First-principles data

harmonic transition-state theory on RPBE//rev-vdW-DF2 predicts that Mo(PF₃)* → Mo* + PF₃* on the Mo(110) surface (remark: no saddle, as the path falls straight to the products) has a log10 of the forward rate constant in s⁻¹ (200 °C) of 10.6, a log10 of the forward rate constant in s⁻¹ (300 °C) of 11.1, a log10 of the forward rate constant in s⁻¹ (400 °C) of 11.3 and a log10 of the backward rate constant in s⁻¹ (300 °C, per site at unit coverages) of 13.1.